Compound  Symmetry  System  Method  Result
InP  F-43m, no. 216  P recoil, bonded to 4 In, 144-atom cell at 0 K, kicked along [-0.08 -1 -0.75], 33° from pointing at a bonded neighbour, on a line that passes 0.7 Å from the P atom 4.1 Å ahead, one trajectory after a recoil of 15.7 eV  r²SCAN molecular dynamics  distance of the struck atom from its site (at 39.76 fs) 2.68 Å; distance of the struck atom from its site (at 57.42 fs) 3.44 Å; distance of the struck atom from its site (at 87.62 fs) 3.99 Å; distance of the struck atom from its site (at 131.04 fs) 4.08 Å; distance of the struck atom from its site (at 193.65 fs) 4.72 Å; distance of the struck atom from its site (at 292.79 fs) 4.70 Å
Si2N2O  -  O recoil, sinoite structure, axes c < b < a, bonded to 2 Si, 200-atom cell at 0 K, kicked about 3° off [100], 18° from pointing at a bonded neighbour, on a line that passes 0.5 Å from the Si atom 1.6 Å ahead, one trajectory after a recoil of 35.7 eV  r²SCAN molecular dynamics  distance of the struck atom from its site (at 312.06 fs) 2.73 Å; distance of the struck atom from its site (at 469.38 fs) 2.89 Å